First-principles data

Ga9Ir2La in P6/mmm, hexagonal; r²SCAN; elastic constant C11: 154 GPa; elastic constant C12: 125 GPa; elastic constant C13: 61.0 GPa; elastic constant C33: 118 GPa; elastic constant C44: 47.2 GPa
SnP2O7 in P21/c; r²SCAN; elastic constant C44: 59.4 GPa; elastic constant C55: 58.1 GPa; elastic constant C66: 29.7 GPa; elastic constant C15: 2.0 GPa; elastic constant C25: -9.9 GPa; elastic constant C35: -13.8 GPa
LaY3Al8 in R3m; r²SCAN; elastic constant C11: 157 GPa; elastic constant C12: 37.9 GPa; elastic constant C13: 45.5 GPa; elastic constant C33: 150 GPa; elastic constant C44: 65.8 GPa; elastic constant C14: 7.5 GPa
Sc2CO in C2/c, monoclinic; r²SCAN; elastic constant C46: -1.4 GPa
C14H15NO2S in P-1; r2SCAN+rVV10; elastic constant C24: 0.8 GPa; elastic constant C25: 0.0 GPa; elastic constant C26: 2.0 GPa; elastic constant C34: -2.1 GPa; elastic constant C35: -1.5 GPa; elastic constant C36: 1.7 GPa
perovskite HfCaS3; r²SCAN; elastic constant C11: 167 GPa; elastic constant C12: 40.3 GPa; elastic constant C13: 61.3 GPa; elastic constant C22: 158 GPa; elastic constant C23: 36.8 GPa; elastic constant C33: 113 GPa
In2Cu2SeS3 in C2, monoclinic; r²SCAN; elastic constant C44: 36.9 GPa; elastic constant C55: 23.9 GPa; elastic constant C66: 36.9 GPa; elastic constant C15: -11.3 GPa; elastic constant C25: 0.4 GPa; elastic constant C35: 10.9 GPa
V2NbB4 in Immm, orthorhombic; r²SCAN; elastic constant C44: 223 GPa; elastic constant C55: 220 GPa; elastic constant C66: 281 GPa
NiV3(PO4)4 in Pm; r2SCAN+U; elastic constant C44: 63.3 GPa; elastic constant C55: 47.0 GPa; elastic constant C66: 40.7 GPa; elastic constant C15: -2.3 GPa; elastic constant C25: -1.9 GPa; elastic constant C35: 2.1 GPa
C4H4O6Pb in P212121, orthorhombic; r2SCAN+rVV10; elastic constant C44: 21.1 GPa; elastic constant C55: 19.4 GPa; elastic constant C66: 38.3 GPa
Ag2ZrP2O8 in P-3, trigonal; r²SCAN; elastic constant C15: 2.4 GPa
ScBiO3 in R3c, rhombohedral; r²SCAN; elastic constant C11: 183 GPa; elastic constant C12: 87.5 GPa; elastic constant C13: 31.8 GPa; elastic constant C33: 125 GPa; elastic constant C44: 38.3 GPa; elastic constant C14: 18.8 GPa
GeSbTe3 in P21/m; r2SCAN+rVV10; elastic constant C11: 59.1 GPa; elastic constant C12: 36.5 GPa; elastic constant C13: 19.8 GPa; elastic constant C22: 61.3 GPa; elastic constant C23: 21.2 GPa; elastic constant C33: 38.9 GPa
Ta5As4 in I4/m, tetragonal; r²SCAN; elastic constant C16: 12.4 GPa
Pt2IrMg8 in C2/m, monoclinic; r²SCAN; elastic constant C11: 87.5 GPa; elastic constant C12: 43.6 GPa; elastic constant C13: 42.8 GPa; elastic constant C22: 137 GPa; elastic constant C23: 66.0 GPa; elastic constant C33: 125 GPa
ordered BaSe0.5S0.5 in R-3m, rhombohedral; r2SCAN+rVV10; elastic constant C11: 74.8 GPa; elastic constant C12: 23.7 GPa; elastic constant C13: 32.0 GPa; elastic constant C33: 66.4 GPa; elastic constant C44: 34.1 GPa; elastic constant C14: 11.8 GPa